Computed values

When a (010) slab of Ca₂PbO₄ (calcium plumbate) (space group Pbam, no. 55) (14.9 Å thick) is calculated with PBE, the ionization energy is 5.13 eV.

When a (112̄0) slab of InGaS₃ (space group R3c, no. 161) (6.4 Å thick) is calculated with PW91, the ionization energy is 6.15 eV.

We ran RPBE on a (100) slab of SnSiO₄ (space group Pmn2₁, no. 31) (9.0 Å thick) and found that its ionization energy is 6.01 eV.

We ran LDA on a sheet of BiSc3Se2Te4 (remark: doubtful) and found that its ionization energy is 5.94 eV.